When As incorporated on the N sublattice adjacent to Fe incorporated on the Ga sublattice (As_N–Fe_Ga) in wurtzite gallium(III) nitride [P6₃mc] (charge +2, spin 5/2, about Cs symmetry, nucleus: Ga with 4 N at 1.93 to 1.96 Å, 3.29 Å from the atom with the most spin, mean of 2 alike) is calculated with DD-PBE0 on HSE06 geometries (remark: a state with opposed spins is lower; not HSE06's ground state; the isotropic part lacks core polarization), the A_iso(⁶⁹Ga) is 6.55 MHz and the anisotropic part (A∥ − a_iso)/2 of the ⁶⁹Ga hyperfine interaction is 1.22 MHz.